crystal, system, functional, remark, result
Ru(0001) under a methylated silica monolayer that faces it with 2 methyl groups and 2 hydroxyl groups per Si8O12 cell, a model of a low-k dielectric, r²SCAN+rVV10, not checked against measurements; an idealized interface, adhesion energy 0.321 J m-2
a free-standing (100) film of 8 cation layers cut from tetragonal (P42/nmc) HfO2, "indexed on a 3.6 × 3.6 × 5.2 Å cell, with 2 × (O replaced by 2 F) on each face per 37 Å² cell", LDA on r²SCAN+rVV10 geometries, "not checked against measurements; it may have no barrier to the lower form; rough, as the bare film leaves this phase; only metastable", "substitution energy per O replaced with 2 F, relative to the clean slab, with HF as reactant and H2O as by-product (negative if exothermic) -2.109 eV"
CH3N(ads) on NiSi(111) with Ni/Si termination, -, rev-vdW-DF2, this method missed its lab check, "energy of formation from CH4(g), NH3(g) and H2(g) 0.11 eV"
bare (111) face of copper, "H2 adsorbed on a full inhibitor layer of butylphosphonic acid (bound by BuPO3H2 → PC4H10O3* + ½ H2; 5.4 per nm²), in-plane cell area 1.48 nm², pressure of the gas 10 Pa", transition-state theory on optB88-vdW//r²SCAN+rVV10, r2SCAN+rVV10 missed its lab check on layers' densities and losses; includes a rearrangement of the surface, "base-10 logarithm of the equilibrium fractional coverage of the intact adsorbate at 250 °C, without reactions -6.4"
O at an interstitial site in amorphous In-Ga oxide (In:Ga = 1:5 at. ratio), "charge 0, as a peroxide ion, with O bonded to Ga at 1.95 Å, Ga at 1.98 Å, and O bonded to Ga at 1.92 Å, In at 2.58 Å", r2SCAN, a learned potential made the glass, "O–O bond length 1.452 Å; ω_max of the defect (harmonic, host fixed) 950 cm-1; average Bader charge of those O atoms -0.70 e"
the gas-phase ion-pair formation e⁻ + TeHBr → TeH⁺ + Br⁻ + e⁻, -, r²SCAN-D4//ωB97X-D3(BJ), not checked against measurements, thermodynamic threshold energy at 0 K 7.80 eV
Σ53 (950)[001] symmetric tilt grain boundary in bcc W, -, PBEsol + Landauer transport, the same calculation in r2SCAN missed its lab check, Sharvin-corrected specific resistance 1.15 fΩ m²; average probability of electron reflection 51.6 %; Landauer conductance per unit area 0.4481 ×10¹⁵ S/m²
dissociative electron capture by (CF3)2C=CH2 in the gas phase to give (CF3)2CCH⁻ and atomic hydrogen, parent molecule: hexafluoroisobutene, r²SCAN-D4//ωB97X-D3(BJ), not checked against measurements, thermodynamic threshold energy at 0 K 2.48 eV